Simulation summary

formula; system; method; remark; result
single F atom on free-standing 1H-WSe₂ (monolayer), two Se vacancies, one per face, at the shortest possible distance; TS geometry for crossing the membrane; r2SCAN+rVV10; bonds of the sheet break open; "highest harmonic normal-mode frequency of the guest with all host atoms fixed 524 cm⁻¹; 2nd highest harmonic normal-mode frequency of the guest with all host atoms fixed 244 cm⁻¹; 3rd largest harmonic wavenumber of the guest, substrate held fixed, imaginary frequencies negative -151 cm⁻¹"
one O atom on free-standing graphene with a divacancy whose 4 rim atoms each carry one H; atom at the site where it lands; r2SCAN+rVV10; -; "highest harmonic normal-mode frequency of the guest with all host atoms fixed 705 cm⁻¹; 2nd highest harmonic normal-mode frequency of the guest with all host atoms fixed 462 cm⁻¹; 3rd highest harmonic vibrational frequency of the guest (sheet fixed) 383 cm⁻¹"